* wurtzite aluminum nitride, interstitial Fe, at the chemical-potential limit giving the lowest formation energy, Δμ(Fe) = 0 eV (elemental reference): r2SCAN with HSE06 band edges (remark: a lower state may be missing; the defect may not keep this charge in a larger cell; an unsure finite-size correction; not checked against measurements) energy of formation for net charge +4 with the electron chemical potential at the VBM 1.19 eV
* Al7BN8 [Cm], interstitial Cl, an ordered alloy, in the growth that favours it most, with chemical potentials relative to the elements of -1.63 eV for Cl: r2SCAN with HSE06 band edges (remark: a lower state may be missing; the host itself is unstable; the chemical potentials are unsure; an unsure finite-size correction; the guest may have taken a host atom's site; not checked against measurements) energy of formation for net charge +3 with the electron chemical potential at the VBM 0.13 eV
* tetragonal BTO [P4mm, #99], B-on-Ba substitution, at the chemical-potential limit giving the lowest formation energy, Δμ(B) = -0.65 eV, Δμ(Ba) = -2.8 eV (elemental references): r2SCAN with HSE06 band edges (remark: the perfect host is probably unstable at 0 K; not checked against measurements) energy of formation for net charge +1 with the electron chemical potential at the VBM -1.04 eV, formation energy ΔE_f with the Fermi level at the center of the bandgap 0.61 eV
* ordered Ga0.125Al0.875N [Cm, #8], interstitial Ta, alloy with ordered site occupancies, growth conditions best suited to forming the defect, μ_Ta − μ_Ta(elemental) = -1.4 eV: r2SCAN with HSE06 band edges (remark: a lower state may be missing; not converged with the cell's size; not checked against measurements) energy of formation for net charge 0 with the electron chemical potential at the VBM 12.34 eV, energy of formation for net charge -1 with the electron chemical potential at the VBM 16.31 eV
* wurtzite beryllium oxide [P63mc, #186], interstitial Co, using elemental reference phases for the atomic chemical potentials: HSE06 (remark: a lower state may be missing; a hybrid suits this metal reservoir poorly; not checked against measurements) energy of formation for net charge -2 with the electron chemical potential at the VBM 25.04 eV, energy of formation for net charge -3 with the electron chemical potential at the VBM 33.88 eV
* alpha-silicon nitride [P31c, #159], interstitial Fe, using elemental reference phases for the atomic chemical potentials: HSE06 (remark: a lower state may be missing; a hybrid suits this metal reservoir poorly; not checked against measurements) energy of formation for net charge -4 with the electron chemical potential at the VBM 25.28 eV
* zinc-blende AlP [F-43m], Be on Al's site, in the growth that favours it most, with chemical potentials relative to the elements of -0.23 eV for Be and -1.01 eV for Al: r2SCAN with HSE06 band edges + a hydrogenic model with r2SCAN's band mass (remark: not checked against measurements) energy of formation for net charge 0 with the electron chemical potential at the VBM 1.50 eV
* zincblende Ge0.5Si0.5 [F-43m, #216], Hf-on-Ge substitution, at the chemical-potential limit giving the lowest formation energy, Δμ(Hf) = -1.72 eV, Δμ(Ge) = 0 eV (elemental references): r2SCAN with HSE06 band edges (remark: not checked against measurements) energy of formation for net charge 0 with the electron chemical potential at the VBM 4.20 eV, energy of formation for net charge -1 with the electron chemical potential at the VBM 5.60 eV, energy of formation for net charge -2 with the electron chemical potential at the VBM 6.93 eV, formation energy ΔE_f with the Fermi level at the center of the bandgap 4.20 eV